| crystal | space group | system | method | remark | result |
|---|---|---|---|---|---|
| monoclinic IrAsTe(001) surface | #14 | 9.3 Å film | DFT-r2SCAN | - | ionization energy 4.83 eV |
| tetragonal PdRuZr4 | #123 | neutral vacancy on the Pd sublattice (V_Pd), 24-atom cell, from the pure elements | DFT-HSE06 | doubtful: it includes the strain energy of another functional's geometry | formation energy 2.55 eV |
| tetragonal Ti4Eu3BaO10 | #139 | - | HSEsol | - | net magnetic moment 1.18 μB/atom |
| Nb6InS8 | P3 | neutral In-on-S antisite (site 4 of 4), 30-atom cell, from the pure elements | r²SCAN+SOC | doubtful: it includes the strain energy of another functional's geometry | formation energy 3.87 eV |
| TaCo3 | P63/mmc | (0001) surface, 8.2 Å film | DFT-PBEsol | - | surface energy 2.91 J/m2 |
| monoclinic GaCu2AuMg4 | #12 | - | SOGGA | - | calculated band gap 0.00 eV |
| Ac2CoSnO6 | C2/m | Al substituting for Co, 1 in 4 | LDA+U | not the ground state | net spin moment of the cell 8.001 μB; largest spin moment on one atom 2.716 μB |
| tetragonal Ni2HfSi2 | #139 | Ni-site Bi (Bi_Ni), 5.56% Bi | DFT-r2SCAN | - | lattice constant a 3.754 Å; lattice constant c 9.761 Å; mean distance from the doped site to its 4 nearest neighbours 2.578 Å; change in volume per atom 3.088 % |
| CsCl2 | P-1 | neutral O interstitial, 30-atom cell | DFT (LDA) | - | calculated widest gap near the Fermi level 1.884 eV; calculated gap between filled and empty levels 1.884 eV |
| monoclinic Sc4SbTeS2 | #10 | - | DFT-HSE06 | - | calculated band gap 0.00 eV |
| NiCu8 | I4/mmm | (001) surface, 5.3 Å film | PET-OMat-S (machine-learned potential) | - | surface energy 1.72 J/m2 |
| cubic ZnCu2Zr(110) surface | #225 | 8.7 Å film | DFT-r2SCAN | - | density of states within about 0.2 eV of the Fermi level 0.385 states/eV per atom |
| monoclinic ordered LaP0.8Sb0.2(100) surface | #12 | 18.6 Å film | vdW-DF-cx | - | work function 2.57 eV |
| tetragonal Cu5Ta(101) surface | #123 | 10.5 Å film | DFT-PBEsol | - | density of states within about 0.2 eV of the Fermi level 0.456 states/eV per atom |
| tetragonal AlAgSiTe4 | #82 | neutral antisite Al on the Si sublattice (Al_Si), 35-atom cell, from the pure elements | DFT-r2SCAN | - | formation energy -0.49 eV |
| tetragonal AlFe2(001) surface | #141 | 16.7 Å film | PBEsol+SOC | - | work function 4.45 eV |